MACE-MPA-0 (machine-learned potential) run on Mg8AuAl2 (Immm, orthorhombic) finished: formation energy = -0.11 eV atom⁻¹
MS0 run on SrCaTe4 (P4/nbm), neutral Ca-on-Te antisite, 24-atom cell finished: theoretical widest band gap in the vicinity of the Fermi level = 0.586 eV, theoretical occupied-unoccupied gap = 0.586 eV
r2SCAN+SOC run on Ti3MoGa2 (P4/mmm), (110) surface, 4.5 Å film finished: work function = 4.67 eV
PBEsol run on Y2ScGaN4 (C2/m, monoclinic) (remark: without LO-TO splitting) finished: maximum zone-center phonon frequency (no LO-TO splitting) = 597 cm-1
vdW-DF-cx run on La4RuCu2Au (Pmm2, orthorhombic) (remark: doubtful: it includes the strain energy of another functional's geometry) finished: energy of mixing ΔE_mix (reference states: La4RuCu3 and La4RuAu3, both in space group Pmm2) = 12.45 meV/atom
optB88-vdW run on ZrFeZn4 (F-43m), neutral Zr vacancy, 24-atom cell finished: net μ_spin per cell = 3.999 μ_B, maximum site-projected spin moment = 1.761 μ_B
HISS+SOC run on ZrTeS4 (P2/m, monoclinic), isolated sheet, layer count 3 (remark: doubtful) finished: m_e* = 0.23 m0
WC run on TiNb2Sn(110) (F-43m, cubic), 9.3 Å slab (remark: doubtful: it includes the strain energy of another functional's geometry) finished: surface energy per unit area = 1.92 J/m2
HSE06 run on CuAgBiO3 (Pc, monoclinic) finished: theoretical energy band gap = 0.38 eV
PET-MAD-S 1.6 (machine-learned potential) run on BeHg4Te5 (Cm, monoclinic) finished: bulk modulus B = 42 GPa
r2SCAN run on YbPt3(111) (Pm-3m, cubic), 4.7 Å slab finished: film thickness t from the outermost nuclear positions = 3.047 Å
PBEsol run on Ga2GeO5 (Pnnm, orthorhombic) finished: formation energy = -1.84 eV atom⁻¹
PBEsol run on Ba2PdPH(100) (P2_1/m, monoclinic), 13.0 Å slab finished: electron affinity = 1.44 eV
HISS run on Ti7Nb3, (100) film, about 13 Å thick (on the ordered crystal's own axes) finished: theoretical energy band gap = 0.00 eV
TASK run on HgZnS2 (Pmc2_1, orthorhombic) finished: m_e* = 0.17 m0
PBEsol run on NbCr (Pm-3m), (110) surface, 8.7 Å film finished: DOS within ~0.2 eV of E_F = 1.130 states/eV per atom